Computed values

Compound; Space group; Case; Method; Result; lab value
In₂Ag₂GeS₆; Cc; +2.25% shear deformation between [010] and [001]; HSEsol; calculated band gap 1.84 eV; unstrained In2Ag2GeS6 (Cc): optical gap 2.0 eV (single crystal, 200 K)
intermetallic Ni₂GaAl₂; P3m1; -; r²SCAN; density of states within about 0.2 eV of the Fermi level 0.244 states/eV per atom; -